DFT results

ordered Mg0.25Hg0.375Zn0.375S [P3m1], -2% equibiaxial strain in (0001) by PBE -> E(ε) − E(0) 5.943 meV/atom, mean in-plane stress σ_∥ (positive = tensile) -2.003 GPa